r²SCAN run on V2NiGa (F-43m) (remark: the magnetic order is undecided) finished: magnetic moment = 0.00 Bohr magnetons per atom
HSE run on monoclinic Ti3GeO8 (P2/m) finished: optical dielectric constant = 5.41, lowest zone-center optical phonon frequency = 77 cm⁻¹, maximum phonon frequency ω_max at Γ (with NAC) = 841 cm⁻¹
AMSET without the carriers' screening of phonons (r2SCAN's bands fitted to HSE06's, with spin-orbit coupling) run on Cu2BeGeS4 (I-42m) finished: μn from AMSET at 600 K and 10¹⁹ electrons/cm³ = 37 cm²/Vs
AMSET without the carriers' screening of phonons (r2SCAN's bands fitted to HSE06's, with spin-orbit coupling) run on monoclinic Sr2Cu2ThSe5 (C2/m) finished: μh (AMSET, 600 K) = 4 cm²/Vs, p-type PF_max (AMSET, 600 K) = 4.9 μW/(cm K²), thermoelectric power from AMSET for 10¹⁹ holes/cm³ at 600 K = 424 uV/K, peak p-type ZT at 600 K with an assumed lattice thermal conductivity = 0.22, μh (AMSET, 600 K, second-best axis) = 4 cm²/Vs, polar optical phonon scattering rate of holes in the pure crystal at 600 K = 391.0 per ps